First-principles data

TaCr4N5 (P-6m2) | r2SCAN meta-GGA | formation energy: -0.91 eV/atom
MoO3·H2O (P2_1/c) | r²SCAN, of the electrons alone, at long wavelengths | birefringence: 0.475 | refractive index: 2.105